Relaxed structures from a DFT study of Cr on W's site at the 1/2⟨111⟩ 71° mixed dislocation in W (Im-3m)

They can include metastable forms and reference structures, such as a clean host or a free molecule. Learned potentials proposed many of the starting structures, and made any amorphous part.

The defect in the dipole's cell (CrW608), relaxed in PBEsol with the first 420 atoms held:
609
Lattice="37.532 0 -0.4553 1.2473 31.2353 0.4388 0 0 8.1959" pbc="T T T"
W 36.922 8.81 -0.157
W 33.022 10.916 -0.154
W 36.726 13.341 -0.213
W 33.29 2.059 -0.055
W 29.279 4.149 -0.1
W 21.42 4.219 -0.142
W 37.208 4.397 -0.07
W 25.363 6.362 -0.116
W 33.159 6.452 -0.11
W 17.566 6.561 -0.118
W 29.231 8.595 -0.12
W 21.526 8.669 -0.101
W 25.385 10.83 -0.106
W 17.797 11.057 -0.054
W 29.192 13.066 -0.135
W 21.614 13.177 -0.065
W 37.399 0.061 0.01
W 13.908 8.953 -0.039
W 6.756 9.249 0.12
W 10.371 11.446 0.058
W 6.653 13.708 0.131
W 2.994 11.273 0.212
W 3.523 6.744 0.343
W 3.838 2.419 0.469
W 7.911 0.322 0.568
W 7.907 4.784 0.565
W 15.943 0.062 0.672
W 11.978 2.424 0.666
W 35.546 11.012 0.735
W 35.432 15.554 0.689
W 24.043 4.155 0.781
W 31.907 4.207 0.823
W 16.131 4.413 0.751
W 27.957 6.356 0.797
W 20.171 6.474 0.792
W 35.771 6.537 0.798
W 12.288 6.76 0.789
W 24.091 8.611 0.802
W 31.803 8.641 0.783
W 16.423 8.842 0.838
W 27.934 10.818 0.79
W 20.313 10.959 0.836
W 24.13 13.098 0.822
W 31.718 13.124 0.751
W 35.968 2.169 0.872
W 12.826 11.303 0.92
W 16.62 13.393 0.892
W 16.709 17.959 0.935
W 9.076 9.259 1.008
W 9.16 13.718 0.997
W 12.926 15.843 0.955
W 9.161 18.182 1.005
W 5.337 20.39 1.029
W 12.977 20.359 0.983
W 1.452 22.523 1.033
W 9.16 22.655 1.008
W 13.052 24.835 1.013
W 5.264 24.85 1.003
W 1.271 26.945 0.972
W 9.16 27.111 1.008
W 5.193 29.272 0.968
W 13.122 29.267 1.047
W 5.451 11.428 1.072
W 1.678 13.475 1.123
W 5.385 15.907 1.051
W 1.591 18.018 1.079
W 1.912 8.925 1.174
W 2.36 4.516 1.311
W 6.277 6.861 1.318
W 2.561 0.18 1.399
W 6.558 2.53 1.437
W 37.383 29.07 1.386
W 10.575 0.283 1.526
W 37.806 20.226 1.523
W 37.581 24.701 1.46
W 14.682 2.297 1.61
W 10.719 4.663 1.593
W 34.229 13.221 1.635
W 37.92 15.684 1.569
W 26.66 4.128 1.707
W 18.784 4.309 1.671
W 34.549 4.293 1.742
W 22.768 6.404 1.702
W 30.556 6.389 1.712
W 14.949 6.658 1.708
W 26.66 8.584 1.707
W 18.968 8.748 1.732
W 34.368 8.715 1.682
W 30.483 10.849 1.685
W 22.843 10.88 1.731
W 26.659 13.057 1.709
W 11.452 9.096 1.848
W 15.3 11.17 1.795
W 19.111 13.28 1.779
W 15.421 15.735 1.838
W 7.911 11.514 1.931
W 11.654 13.638 1.864
W 7.902 15.95 1.929
W 11.69 18.141 1.892
W 15.507 20.279 1.878
W 7.886 20.421 1.924
W 4.017 22.598 1.932
W 11.729 22.629 1.912
W 7.863 24.883 1.917
W 3.912 27.032 1.891
W 11.777 27.084 1.933
W 7.839 29.327 1.903
W 4.376 9.074 2.019
W 4.16 13.613 1.998
W 4.102 18.114 1.963
W 15.78 29.173 1.978
W 0.517 11.131 2.072
W 0.861 6.637 2.158
W 35.952 31.177 2.249
W 5.245 0.282 2.342
W 1.129 2.289 2.257
W 5.096 4.655 2.27
W 9.261 2.533 2.429
W 13.256 0.18 2.469
W 17.369 2.176 2.541
W 9.531 6.867 2.54
W 36.726 13.341 2.519
W 32.94 15.429 2.542
W 36.627 17.897 2.471
W 29.279 4.149 2.632
W 21.42 4.219 2.59
W 13.451 4.529 2.555
W 25.363 6.362 2.616
W 33.159 6.452 2.622
W 17.566 6.561 2.614
W 29.231 8.595 2.612
W 21.526 8.669 2.631
W 36.922 8.81 2.575
W 25.385 10.83 2.626
W 33.022 10.916 2.578
W 29.192 13.066 2.597
W 37.399 0.061 2.742
W 33.29 2.059 2.677
W 37.208 4.397 2.662
W 13.908 8.953 2.693
W 17.797 11.057 2.678
W 21.614 13.177 2.667
W 14.137 13.515 2.74
W 17.91 15.619 2.723
W 10.371 11.446 2.79
W 10.42 15.925 2.807
W 14.206 18.062 2.78
W 6.628 18.173 2.849
W 10.435 20.409 2.82
W 6.588 22.644 2.835
W 14.294 22.57 2.815
W 2.66 24.786 2.824
W 10.456 24.877 2.831
W 6.541 27.09 2.815
W 2.529 29.18 2.769
W 10.478 29.326 2.844
W 6.756 9.249 2.852
W 2.994 11.273 2.944
W 6.653 13.708 2.863
W 2.88 15.809 2.904
W 2.798 20.323 2.869
W 14.401 27.02 2.856
W 3.523 6.744 3.075
W 3.838 2.419 3.201
W 7.911 0.322 3.3
W 7.907 4.784 3.297
W 15.943 0.062 3.404
W 11.978 2.424 3.398
W 35.432 15.554 3.421
W 24.043 4.155 3.513
W 16.131 4.413 3.483
W 27.957 6.356 3.529
W 20.171 6.474 3.524
W 35.771 6.537 3.53
W 12.288 6.76 3.521
W 24.091 8.611 3.534
W 31.803 8.641 3.515
W 27.934 10.818 3.522
W 35.546 11.012 3.467
W 31.718 13.124 3.483
W 35.968 2.169 3.604
W 31.907 4.207 3.555
W 16.423 8.842 3.57
W 20.313 10.959 3.568
W 24.13 13.098 3.554
W 16.62 13.393 3.624
W 9.076 9.259 3.741
W 12.826 11.303 3.652
W 9.16 13.718 3.729
W 12.926 15.843 3.687
W 16.709 17.959 3.667
W 9.161 18.182 3.737
W 12.977 20.359 3.715
W 9.16 22.655 3.74
W 13.052 24.835 3.745
W 5.264 24.85 3.735
W 1.271 26.945 3.704
W 9.16 27.111 3.74
W 5.193 29.272 3.7
W 5.451 11.428 3.804
W 5.385 15.907 3.783
W 1.591 18.018 3.811
W 5.337 20.39 3.761
W 1.452 22.523 3.765
W 13.122 29.267 3.779
W 1.912 8.925 3.906
W 1.678 13.475 3.855
W 2.36 4.516 4.043
W 6.277 6.861 4.05
W 2.561 0.18 4.131
W 37.383 29.07 4.118
W 6.558 2.53 4.169
W 37.581 24.701 4.192
W 10.576 0.283 4.258
W 14.682 2.297 4.342
W 10.719 4.663 4.325
W 37.92 15.684 4.301
W 37.806 20.226 4.255
W 26.66 4.128 4.439
W 18.784 4.309 4.403
W 22.768 6.404 4.434
W 30.556 6.389 4.444
W 14.949 6.658 4.44
W 26.66 8.584 4.439
W 34.368 8.715 4.414
W 30.483 10.849 4.417
W 26.659 13.057 4.441
W 34.229 13.221 4.367
W 34.549 4.293 4.474
W 18.968 8.748 4.464
W 22.843 10.88 4.463
W 15.3 11.17 4.526
W 19.111 13.28 4.511
W 11.452 9.096 4.58
W 11.655 13.638 4.596
W 15.421 15.735 4.57
W 11.69 18.141 4.624
W 15.507 20.279 4.61
W 11.729 22.629 4.644
W 7.863 24.883 4.649
W 3.912 27.032 4.623
W 7.839 29.327 4.635
W 7.911 11.514 4.663
W 4.16 13.613 4.73
W 7.902 15.95 4.661
W 4.102 18.114 4.695
W 7.886 20.421 4.656
W 4.017 22.598 4.664
W 11.777 27.084 4.665
W 15.78 29.173 4.71
W 4.376 9.074 4.751
W 0.517 11.131 4.804
W 0.861 6.637 4.89
W 1.129 2.289 4.989
W 5.096 4.655 5.002
W 35.952 31.177 4.981
W 5.245 0.282 5.074
W 13.256 0.18 5.201
W 9.261 2.533 5.161
W 36.627 17.897 5.203
W 17.369 2.176 5.273
W 21.42 4.219 5.322
W 13.451 4.529 5.287
W 25.363 6.362 5.348
W 17.566 6.561 5.346
W 9.53 6.866 5.272
W 29.231 8.595 5.344
W 36.922 8.81 5.307
W 33.022 10.916 5.31
W 29.192 13.066 5.329
W 36.726 13.341 5.251
W 32.94 15.429 5.274
W 33.29 2.059 5.409
W 29.279 4.149 5.364
W 37.207 4.397 5.394
W 33.159 6.452 5.354
W 21.526 8.669 5.363
W 13.908 8.953 5.425
W 25.385 10.83 5.358
W 17.797 11.057 5.41
W 21.614 13.177 5.399
W 37.399 0.061 5.474
W 10.371 11.446 5.522
W 14.137 13.515 5.472
W 17.91 15.619 5.455
W 10.42 15.925 5.539
W 14.206 18.062 5.511
W 14.294 22.57 5.547
W 6.541 27.09 5.547
W 2.529 29.18 5.501
W 6.756 9.249 5.584
W 6.653 13.708 5.595
W 2.88 15.809 5.636
W 6.628 18.173 5.581
W 2.798 20.323 5.601
W 10.435 20.409 5.552
W 6.588 22.644 5.567
W 2.66 24.786 5.556
W 10.456 24.877 5.563
W 14.401 27.02 5.588
W 10.478 29.326 5.576
W 2.994 11.273 5.676
W 3.523 6.744 5.807
W 3.838 2.419 5.933
W 7.911 0.322 6.032
W 7.907 4.784 6.029
W 15.943 0.062 6.136
W 11.978 2.424 6.13
W 24.043 4.155 6.245
W 16.131 4.413 6.215
W 31.803 8.641 6.246
W 35.546 11.012 6.199
W 31.718 13.124 6.215
W 35.432 15.554 6.153
W 35.968 2.169 6.336
W 31.907 4.207 6.287
W 27.957 6.356 6.261
W 20.171 6.474 6.256
W 35.771 6.537 6.262
W 12.288 6.76 6.253
W 24.091 8.611 6.266
W 16.423 8.842 6.302
W 27.934 10.818 6.254
W 20.313 10.959 6.3
W 24.13 13.098 6.286
W 12.826 11.303 6.384
W 16.62 13.393 6.356
W 12.926 15.843 6.419
W 16.709 17.959 6.399
W 12.977 20.359 6.447
W 1.271 26.945 6.436
W 5.193 29.272 6.432
W 9.076 9.26 6.472
W 5.451 11.428 6.536
W 9.16 13.718 6.46
W 5.385 15.907 6.515
W 1.591 18.018 6.543
W 9.161 18.182 6.469
W 5.337 20.39 6.493
W 1.452 22.523 6.497
W 9.16 22.655 6.472
W 13.052 24.835 6.477
W 5.264 24.85 6.467
W 9.16 27.111 6.472
W 13.122 29.267 6.511
W 1.912 8.925 6.638
W 1.678 13.475 6.587
W 2.36 4.516 6.775
W 6.277 6.861 6.782
W 2.561 0.18 6.863
W 6.558 2.53 6.901
W 37.581 24.701 6.924
W 37.383 29.07 6.85
W 10.575 0.283 6.99
W 37.92 15.684 7.033
W 37.806 20.226 6.987
W 14.682 2.297 7.074
W 18.784 4.309 7.135
W 10.719 4.663 7.057
W 34.368 8.715 7.146
W 30.483 10.849 7.149
W 34.229 13.221 7.099
W 26.66 4.128 7.171
W 34.549 4.293 7.206
W 22.768 6.404 7.166
W 30.556 6.389 7.176
W 14.949 6.658 7.172
W 26.66 8.584 7.171
W 18.968 8.748 7.196
W 22.843 10.88 7.195
W 26.659 13.057 7.173
W 19.111 13.28 7.243
W 11.452 9.096 7.312
W 15.3 11.17 7.259
W 11.654 13.638 7.328
W 15.421 15.735 7.302
W 15.507 20.279 7.342
W 7.911 11.514 7.395
W 7.902 15.95 7.393
W 4.102 18.114 7.427
W 11.69 18.141 7.356
W 7.886 20.421 7.388
W 4.017 22.598 7.396
W 11.729 22.629 7.376
W 7.863 24.883 7.381
W 3.912 27.032 7.355
W 11.777 27.084 7.397
W 15.78 29.173 7.442
W 7.839 29.327 7.367
W 4.376 9.074 7.483
W 0.517 11.131 7.536
W 4.16 13.613 7.462
W 0.861 6.637 7.622
W 1.129 2.289 7.721
W 5.096 4.655 7.734
W 35.952 31.177 7.713
W 5.245 0.282 7.806
W 13.256 0.18 7.933
W 9.261 2.532 7.893
W 36.627 17.897 7.935
W 17.369 2.176 8.005
W 13.451 4.529 8.019
W 9.531 6.866 8.004
W 32.94 15.429 8.006
W 14.137 13.515 8.204
W 17.91 15.619 8.187
W 14.206 18.062 8.244
W 2.529 29.18 8.234
W 10.42 15.925 8.271
W 6.628 18.173 8.313
W 2.798 20.323 8.333
W 10.435 20.409 8.284
W 6.588 22.644 8.299
W 14.294 22.57 8.279
W 2.66 24.786 8.288
W 10.456 24.877 8.295
W 14.401 27.02 8.32
W 6.541 27.09 8.279
W 10.478 29.326 8.308
W 2.88 15.809 8.368
W 25.342 1.91 -0.129
Cr 26.25 24.41 0.19
W 22.374 26.704 0.159
W 22.567 31.054 0.245
W 26.559 28.692 0.288
W 30.723 26.58 0.446
W 30.572 30.953 0.374
W 34.69 28.95 0.457
W 35.304 20.107 0.642
W 34.96 24.602 0.556
W 20.041 2.064 0.737
W 31.659 17.627 0.715
W 31.445 22.165 0.693
W 27.979 1.91 0.812
W 27.918 15.292 0.784
W 24.169 17.607 0.848
W 27.904 19.741 0.782
W 20.401 15.504 0.875
W 20.521 20.069 0.918
W 24.37 22.154 0.859
W 16.852 22.491 0.981
W 20.873 24.579 1.004
W 17.037 26.93 1.043
W 25.117 26.542 1.111
W 21.141 28.939 1.104
W 25.246 30.95 1.189
W 29.259 28.7 1.28
W 33.257 31.058 1.316
W 29.548 24.372 1.399
W 33.459 26.722 1.404
W 33.908 22.313 1.539
W 34.142 17.763 1.59
W 30.369 19.811 1.641
W 22.699 1.969 1.667
W 30.626 1.966 1.747
W 30.434 15.333 1.662
W 26.661 17.53 1.715
W 26.748 22.026 1.686
W 22.896 15.398 1.758
W 19.201 17.846 1.821
W 22.996 19.939 1.791
W 19.397 22.395 1.874
W 23.531 24.477 1.922
W 15.649 24.765 1.922
W 19.69 26.825 1.963
W 23.849 28.803 2.047
W 19.879 31.175 2.043
W 27.908 30.911 2.148
W 27.913 26.447 2.153
W 31.98 28.819 2.247
W 36.145 26.841 2.33
W 36.431 22.428 2.416
W 32.299 24.494 2.372
W 32.825 19.966 2.501
W 25.342 1.91 2.603
W 25.401 15.318 2.638
W 29.164 17.536 2.581
W 25.451 19.809 2.65
W 29.064 21.992 2.59
W 21.685 17.724 2.704
W 21.911 22.285 2.749
W 18.023 20.182 2.767
W 18.255 24.677 2.831
W 26.279 24.375 2.875
W 22.372 26.705 2.891
W 18.453 29.062 2.905
W 26.56 28.698 3.019
W 22.568 31.054 2.977
W 30.572 30.954 3.106
W 30.724 26.58 3.179
W 34.69 28.95 3.189
W 34.96 24.602 3.288
W 31.659 17.627 3.448
W 35.304 20.107 3.374
W 31.443 22.165 3.425
W 27.979 1.909 3.544
W 20.041 2.064 3.468
W 27.918 15.293 3.517
W 27.906 19.739 3.512
W 20.401 15.504 3.607
W 24.168 17.607 3.58
W 20.521 20.069 3.65
W 24.369 22.148 3.589
W 16.852 22.491 3.713
W 20.871 24.579 3.737
W 17.037 26.93 3.775
W 21.142 28.938 3.836
W 25.105 26.565 3.854
W 25.246 30.951 3.921
W 29.261 28.703 4.014
W 33.257 31.058 4.049
W 29.547 24.375 4.131
W 33.46 26.722 4.136
W 34.142 17.763 4.322
W 33.909 22.313 4.271
W 22.699 1.969 4.399
W 30.434 15.333 4.394
W 26.661 17.53 4.448
W 30.368 19.813 4.373
W 26.742 21.999 4.433
W 30.625 1.966 4.479
W 22.896 15.398 4.49
W 22.995 19.936 4.522
W 19.201 17.846 4.553
W 19.396 22.396 4.606
W 23.532 24.476 4.659
W 15.65 24.765 4.654
W 19.69 26.825 4.694
W 23.845 28.808 4.782
W 19.879 31.175 4.774
W 27.911 26.445 4.893
W 27.908 30.911 4.881
W 31.979 28.818 4.979
W 36.43 22.428 5.148
W 32.299 24.494 5.105
W 36.145 26.841 5.062
W 32.825 19.965 5.233
W 25.342 1.911 5.335
W 29.164 17.538 5.314
W 29.062 21.992 5.324
W 25.401 15.317 5.37
W 21.685 17.724 5.436
W 25.452 19.809 5.388
W 18.023 20.182 5.499
W 21.91 22.285 5.481
W 18.255 24.677 5.563
W 22.372 26.704 5.625
W 18.453 29.062 5.637
W 26.286 24.38 5.666
W 22.567 31.055 5.709
W 26.559 28.7 5.752
W 30.572 30.953 5.839
W 30.722 26.579 5.913
W 34.69 28.95 5.921
W 34.96 24.602 6.02
W 35.304 20.107 6.106
W 20.041 2.064 6.2
W 27.918 15.293 6.249
W 31.659 17.627 6.179
W 27.904 19.742 6.248
W 31.446 22.165 6.155
W 27.979 1.909 6.276
W 20.401 15.504 6.339
W 24.168 17.607 6.312
W 24.363 22.139 6.32
W 20.521 20.068 6.382
W 16.852 22.491 6.445
W 20.872 24.579 6.469
W 17.037 26.93 6.507
W 25.106 26.566 6.594
W 21.14 28.939 6.568
W 29.254 28.696 6.747
W 25.246 30.951 6.654
W 33.257 31.058 6.78
W 29.547 24.37 6.867
W 33.46 26.722 6.868
W 33.909 22.313 7.003
W 22.699 1.969 7.131
W 30.434 15.334 7.126
W 34.142 17.763 7.054
W 30.368 19.812 7.104
W 30.625 1.966 7.211
W 22.896 15.397 7.222
W 26.661 17.531 7.18
W 26.733 22.053 7.184
W 19.201 17.846 7.285
W 22.995 19.937 7.256
W 19.397 22.395 7.338
W 23.545 24.475 7.39
W 15.65 24.765 7.386
W 19.691 26.825 7.427
W 23.846 28.807 7.515
W 19.879 31.175 7.507
W 27.889 26.419 7.629
W 27.908 30.91 7.613
W 31.98 28.818 7.711
W 32.299 24.493 7.836
W 36.144 26.841 7.794
W 36.431 22.428 7.88
W 29.165 17.537 8.045
W 32.825 19.966 7.965
W 25.401 15.318 8.102
W 25.452 19.813 8.115
W 29.067 21.982 8.051
W 21.685 17.724 8.169
W 18.024 20.182 8.231
W 21.911 22.285 8.213
W 18.254 24.677 8.295
W 18.453 29.062 8.369
